{"compound": "short-circuited W(110)/Pca2_1-HfO2(001)/W(110) heterostructure", "system": "8 cation planes thick, bcc W strained to fit the film, abrupt single-domain model, polarization counted from cubic fluorite, with 1/2 O removed for each outermost cation at its top interface", "method": "RPBE on r2SCAN+rVV10 geometries", "remark": "not checked against measurements", "interface-averaged electron Schottky barrier in the up-polarized state minus that in the down-polarized state [eV]": -0.48, "excess energy of the P↑ state over the P↓ state [J m⁻²]": 0.29}
{"compound": "reaction Sc(Me-amd)Cp2* → Sc(CH3NC(CH3)NCH2)Cp2* + H* on Sc/Si-terminated ScSi(010) (axes c < a < b)", "system": "Me-amd: N,N'-dimethylacetamidinate", "method": "rev-vdW-DF2", "remark": "this method puts whole depositions too far uphill; an adsorbate's ring lies on the surface, and has nearly left its metal", "reaction energy with each species adsorbed separately [eV]": 0.10}
{"compound": "amorphous ternary oxide containing indium and zinc in a mole ratio of 1 to 3", "system": "O atom (bonded to 4 Zn; 2.66 Å from the defect) at interstitial H (charge -1; as a hydroxyl; nearest metals Zn at 2.3 Å, Zn at 2.4 Å, Zn at 2.5 Å, Zn at 2.5 Å and Zn at 2.5 Å)", "method": "HSE06 on r2SCAN geometries", "remark": "such values missed their lab check; a learned potential made the glass; it may ionize in a larger cell; metals trap two of the electrons, and in HSE06 such forms are almost never as stable as charge +1", "NQCC C_Q for ¹⁷O [MHz]": 1.99}
{"compound": "β-Ga2O3", "space_group": "C2/m", "system": "In on Ga's site next to interstitial Ga, charge +3, on the Ga site with 4 O at 1.84 to 1.87 Å and the Ga site with 6 O at 1.94 to 2.07 Å", "method": "r²SCAN", "remark": "such values missed their lab check", "mean initial-state O 1s binding energy shift of 2 atoms at 4.9 Å from the defect centre, relative to the pristine crystal [eV]": 0.72}
{"compound": "transition state 2 in the aqueous-phase scission of the Si-Ge bond of SiH2(OH)-GeH3, a cluster model of SiGe, by the OH⁻ anion accompanied by N(CH3)4⁺", "system": "3 further explicit waters, etchant at 1 mol/L, its parts already together, associative path; at this point: Si-Ge breaks", "method": "B3LYP-D4/C-PCM", "interatomic distance r(Si-Ge) for the bond to the departing group [angstrom]": 2.711, "unsigned wavenumber of the imaginary mode [cm-1]": 45}
{"compound": "reaction Ru(dmbd)(CO)3* → Ru(dmbd)(CO)2* + CO* on Al-terminated RuAl(100) precovered with 22.3 Ru per nm²", "system": "1.61 nm² cell, dmbd: 2,3-dimethylbutadiene", "method": "r2SCAN+rVV10//rev-vdW-DF2", "remark": "the same calculation in rev-vdW-DF2 missed its lab check on clean surfaces' barriers; may include the slab's own magnetism; the search may have missed a lower arrangement of the layer; it binds differently on the clean surface", "transition-state energy relative to that on the clean surface, both referenced to the gas phase [eV]": -4.87}
{"compound": "tetragonal Ta4N3", "space_group": "I4/mmm, #139", "system": "Au interstitial, rock-salt (B1) derivative with ordered vacancies", "method": "PBEsol on r2SCAN geometries", "remark": "not checked against measurements", "heat of solution of Au from bulk gold [eV]": 5.86}
{"compound": "amorphous AlN", "system": "reaction Al-N + CH3OH → Al-OCH3 + H-N of one molecule with one Al-N bond, at one 1.9 Å bond picked for a low transition state, with the attacked Al bonded to 4 N, and the leaving N to 5 Al at angles of 85°, 96°, 104° and 133° to the bond", "method": "PBE0-D3(BJ) on r2SCAN+rVV10 geometries", "remark": "a learned potential made the glass", "calculated supercell bandgap at the Γ point prior to insertion of the molecule [eV]": 4.14, "calculated reactant-state energy gap of the cell at the Gamma point (molecule alongside) [eV]": 4.27}
{"compound": "wurtzite-type AlN with calcium substituted on 25% and tin on 25% of the cation sites", "system": "zero stress, one Al24Ca12Sn12N48 special quasirandom structure (SQS), single-domain", "method": "PBEsol", "remark": "the same calculation in r2SCAN+rVV10 missed its lab check; the gap is narrow, which makes responses unsure", "piezo coefficient d33 [pm/V]": 13.4, "piezo coefficient d31 [pm/V]": -5.8, "piezo coefficient d15 [pm/V]": -6.3, "thin-film piezoelectric coefficient d33,f along c, substrate-clamped [pm/V]": 7.92}
{"compound": "CoF2(110) surface", "system": "reaction CoCl* + F* + SiCl4(g) → CoCl2* + SiFCl3(g) at a top Co atom (originally bonded to 5 F), simulation cell with a 1.25 nm² cross-section parallel to the surface", "method": "RPBE//r2SCAN+rVV10", "remark": "not checked against measurements; a structure isn't fully relaxed; its electronic state is in doubt", "reaction energy of ligand uptake [eV]": -0.49}
{"compound": "Cr at the Σ11 (113)[1-10] symmetric tilt grain boundary of fcc Cu", "system": "solute coverage of one atom per 0.85 nm²", "method": "r²SCAN", "remark": "only its sign was checked against measurements", "Rice-Wang change in cleavage work per impurity atom (negative when embrittling), impurity at its minimum-energy site on either cleaved surface [eV]": -0.02, "solute-induced change in work of separation, with the solute at its most stable site on either fracture surface [J m⁻²]": 0.00}
{"compound": "monoclinic HfO2", "system": "Sr-Al pair (Sr_Hf–Al_Hf), charge state -3", "method": "r²SCAN", "Bader charge of one O atom 3.1 Å from the defect center (lower value of the 2 types at that distance) [e]": -1.41, "Bader charge of one O atom 3.1 Å from the defect center (higher value of the 2 types at that distance) [e]": -1.34, "mean QTAIM charge q(O) of 2 atoms 3.3 Å from the centre of the defect [e]": -1.29, "Bader charge of one O atom 3.4 Å from the defect center (lower value of the 2 types at that distance) [e]": -1.43, "Bader charge of one O atom 3.4 Å from the defect center (higher value of the 2 types at that distance) [e]": -1.29, "q_Bader(O) for one atom 3.8 Å from the defect center [e]": -1.42}
{"compound": "cleavage of the Ge–Si bond by aqueous HF2⁻ in the GeH2F-SiH3 cluster model of SiGe", "system": "microsolvated by 3 extra waters, 1 mol/L etchant, direct reaction without forming an adduct, not the most favorable path found", "method": "ωB97M-V/SMD//B3LYP-D4", "remark": "this method missed its lab check; ωB97M-V's barriers for Ge and SiGe are far above those from measured etch rates", "overall free-energy barrier ΔG‡ (25 °C, largest climb from the reactants or any earlier minimum) [kJ mol⁻¹]": 151.5}
{"compound": "an O vacancy in amorphous In-Ga-Zn oxide (In:Ga:Zn = 1:1:2)", "system": "162-atom sample no. 4", "method": "HSE06 + transition-state theory with r2SCAN prefactors", "remark": "a learned potential made the glass; not checked against measurements; corrected for the glass's own relaxation", "log10(D [cm²/s]) (q = +2, T = 100 °C)": -17.8, "log10(D [cm²/s]) (q = +2, T = 200 °C)": -14.5, "log10(D [cm²/s]) (q = +2, T = 300 °C)": -12.3, "log10(D [cm²/s]) (q = +2, T = 400 °C)": -10.8}
{"compound": "trigonal Ni2Al3", "space_group": "P-3m1, #164", "system": "Al-site Rh, energetically preferred site among the inequivalent ones", "method": "RPBE on r2SCAN geometries", "remark": "not checked against measurements", "Rh impurity formation energy, referenced to bulk Rh and bulk Al [eV]": 1.05}
{"compound": "a-In–Ga–Zn–O with cation ratio In:Ga:Zn = 3:1:1", "system": "O atom (bonded to 2 In and 1 Ga at 1.91 to 2.13 Å), quenched, defect-free, sample ID 5", "method": "HSE06 on r2SCAN geometries", "remark": "such values missed their lab check; a learned potential made the glass", "NQCC C_Q for ¹⁷O [MHz]": 5.83}
{"compound": "rock-salt MgO", "system": "Mg-site Li, charge +1, spin 1, about Cs symmetry, nucleus: Mg with 6 O at 2.01 to 2.23 Å, 2.23 Å from the atom with the most spin, mean of 2 alike", "method": "HSE06", "remark": "HSE06, which gave the structure, may spread the hole too far; the isotropic part lacks core polarization", "²⁵Mg Fermi contact term a_iso [MHz]": 3.03, "b(²⁵Mg) = (A∥ − a)/2 [MHz]": -0.30}
{"compound": "α-cristobalite SiO2(101) with a single-silanol density of 4.9 nm⁻²", "system": "band of the Mo-Cl stretch of Cl bonded to Mo (one mode per cell) at the reacting site before the step O-MoCl3(OH)* + H2O → O-MoCl2(OH)2* + HCl (earlier: MoCl5 binds at O-H and loses Cl as HCl, then H2O replaces the grafted group's Cl with OH, releasing HCl), cell covering 1.6 square nanometres", "method": "rev-vdW-DF2", "remark": "not checked against measurements; less sure, as it couples to atoms that were held", "surface-normal component of the infrared intensity per cell [km/mol]": 41}
{"compound": "a-In–Ga–Zn–O with cation ratio In:Ga:Zn = 1:3:2", "system": "Ga atom (neighbours O at 1.86, 1.87 and 1.89 Å; H at 1.60 Å; nearest metal Zn at 2.92 Å; 1.6 Å from the defect) at an O vacancy holding one H (charge -1; as H on metal; the missing O was bonded to 2 Ga and 2 Zn; nearest metals Ga at 1.8 Å, Zn at 2.2 Å, Ga at 2.4 Å, Zn at 3.3 Å and Ga at 3.6 Å)", "method": "r²SCAN", "remark": "not checked against measurements; a learned potential made the glass; metals trap two of the electrons, and in HSE06 such forms are almost never as stable as charge +1; without the cell's charged background, about 0.2 eV higher per unit of positive charge; with the core hole its sign may differ", "Ga 1s binding energy shift in the initial-state approximation, relative to the Ga mean in the pristine film [eV]": 0.34, "defect-induced initial-state shift in the Ga 1s binding energy of the same atom [eV]": 0.11}
{"compound": "SiBrN(CH3)2 on Si-terminated Mo5Si3(110)", "method": "RPBE//rev-vdW-DF2", "remark": "the same calculation in rev-vdW-DF2 missed its lab check", "formation energy with gas-phase CH4, NH3, SiH4, HBr and H2 molecules as reference [eV]": 1.01}
{"compound": "TS2 structure for aqueous-phase Ge–O scission of Ge(OH)3-OGe(OH)3 (a molecular model of GeO2) by the HF2⁻ anion", "system": "6 further explicit waters, etchant at 1 mol/L, associative path; at this point: H transfer", "method": "ωB97M-V/SMD//B3LYP-D4", "Ge(central)–O(leaving) Wiberg index": 0.45, "IAO-derived charge of the germanium center [e]": 1.76, "leaving O atom charge (IAO) [e]": -0.85}
{"compound": "cluster of 5 Sb atoms on W(110) precovered with 0.5 ML of O at threefold sites in a (2×1) pattern", "system": "best structure from the search, no reaction with the substrate", "method": "RPBE", "remark": "the same calculation in r2SCAN+rVV10 missed its lab check; a larger cell may hold a lower, longer shape; the flat form isn't level", "energy required to detach a single atom from the cluster onto the bare surface as an isolated adatom [eV]": -0.20}
{"compound": "Si(NH2)3-NH2 + H2O reaction in aqueous solution (Si–N cleavage, silicon nitride cluster model)", "system": "pure water, 4 explicit water molecules added, via the associative pathway", "method": "ωB97M-V/SMD//B3LYP-D4", "remark": "this method missed its lab check", "ΔEel(separated reactants → reactant complex) [kJ mol⁻¹]": -46.2, "ΔE_elec of TS1 (Si-O formation) vs. separated reactants [kJ mol⁻¹]": 17.6, "electronic energy change from the separated reactants to the first intermediate (adduct) [kJ mol⁻¹]": -79.3, "INT2 (adduct) electronic energy relative to infinitely separated reactants [kJ mol⁻¹]": -76.6, "Eel(TS2, Si–N cleavage) − Eel(separated reactants) [kJ mol⁻¹]": -67.0, "electronic energy of the product complex relative to the isolated reactants [kJ mol⁻¹]": -127.0}
{"compound": "monoclinic ZrO2", "space_group": "P21/c, #14", "system": "Ta-Cl pair (Ta_Zr–Cl_O), charge +1, spin 1/2, on the O site with 3 Zr at a mean 2.09 Å, about C1 symmetry, nucleus: Zr with 7 O at 2.05 to 2.26 Å, 3.49 Å from the atom with the most spin", "method": "DD-PBE0 on HSE06 geometries", "integrated spin magnetization in the atom's Voronoi volume [electrons]": 0.009}